Simulation summary

r²SCAN gives the CoPt3(110) surface in Pmmm (8.8 Å film) a net magnetic moment μ of 0.80 μB/atom.
HSE predicts that Ni4Fe4CoPd5 in Pm has a net magnetic moment μ of 1.43 μB/atom.
WC predicts that MgEr2 in I4/mmm has a net magnetic moment μ of 1.52 μB/atom.
GGA-PBEsol gives the SrVZnF6(11-20) surface in P312 (8.1 Å film) a net magnetic moment μ of 0.33 μB/atom.
GGA-PBEsol predicts that FeRu4CoAl6 in Amm2 (remark: not the ground state) has a net magnetic moment μ of 0.18 μB/atom.
GGA-PBEsol predicts that Rb2Cu2Mn2TeS3 in C2 (remark: not the ground state) has a net magnetic moment μ of 1.00 μB/atom.
GGA-PBEsol gives ZnRhF6 in R-3 a net magnetic moment μ of 0.12 μB/atom.
GGA-PBEsol gives Ni2SnO4 in Fd-3m a net magnetic moment μ of 0.57 μB/atom.